compound  symmetry  system  method  remark  result
bare Co(0001)  -  band of the twist of CH2 bonded to C and S (mixed with the rock of CH3 bonded to C; the lower in wavenumber of 2 such; one mode per cell) at the reacting site after the step EtSH → SEt* + H* (EtSH dissociates at a bond to H), 0.8 nm² cell  rev-vdW-DF2  such values missed their lab check in r2SCAN+rVV10; the product may have lower forms  harmonic vibrational frequency 967 cm^-1
H:Si(001)-2×1  -  band of the Si-H stretch of SiH bonded to B and two Si (one mode per cell) at the reacting site after the step BH3(g) + H* → BH2* + H2(g) (at a surface Si atom), 2.4 nm² per periodic cell  rev-vdW-DF2  the product may have lower forms  harmonic vibrational frequency 2036 cm^-1
CuAu-type InGaAs2  -  C incorporated on the As sublattice, In and Ga in alternate (001) planes (the real alloy is mostly random), charge -1, C2v symmetry, local vibrational mode: the 2nd highest of 3  RPBE at r2SCAN's lattice  -  harmonic wavenumber for a supercell of 64 lattice sites with single-k-point sampling 537 cm^-1
α-cristobalite SiO2(101) surface with 4.9 single silanol groups per nm²  -  band of the symmetric Si-N stretch of N bonded to two C and Si (one mode per cell) at the reacting site after the step O-H* + SiMe2(NMe2)2 → O-SiMe(NMe2)2* + CH4, 1.6 nm² per periodic cell  r2SCAN+rVV10  such values missed their lab check in r2SCAN+rVV10; the product may have lower forms; less sure, as it couples to atoms that were held  harmonic vibrational frequency 577 cm^-1; harmonic band position after H → D exchange 521 cm^-1
NH2/NH-terminated β-Si3N4(0001) (6.0 NH2 nm⁻², 6.0 NH nm⁻²)  -  band of the N-H stretch of hydrogen-bonded NH bonded to two Si (one mode per cell) at the reacting site after the step N-H* + SiMe3Cl → N-SiMe3* + HCl, 1.5 nm² per periodic cell  rev-vdW-DF2  such values missed their lab check in r2SCAN+rVV10; the product may have lower forms  harmonic vibrational frequency 3154 cm^-1
o-HfO2  Pca21, No. 29  H–O complex (H(i)–O(i)), charge +1, at a 3-fold site of O, C1 symmetry, local vibrational mode: the 3rd highest of 4, a bend or wag of H across its bond to O  PBEsol at r2SCAN's lattice  the structure may be metastable in r2SCAN  harmonic frequency 919 cm^-1
zinc-blende GaP  -  H interstitial, charge -1, C3v symmetry, local vibrational mode: the highest of 2, mainly a stretch of Ga-H  RPBE at r2SCAN's lattice  rough, as the stretch pulls hard on its neighbours  harmonic wavenumber for a supercell of 64 lattice sites with single-k-point sampling 1224 cm^-1
hydroxylated α-Al2O3(0001) surface with 15.3 bridging OH groups per nm²  -  band of the O-H stretch of OH bonded to two Al (the lower in wavenumber of 2 such; 2 modes per cell) at the reacting site before the step O-H* + Hf(MeCp)2Me(OMe) → O-Hf(MeCp)2(OMe)* + CH4, 1.4 nm² per periodic cell  rev-vdW-DF2  such values missed their lab check in r2SCAN+rVV10  intensity-weighted harmonic frequency ΣI_iω_i/ΣI_i 3672 cm^-1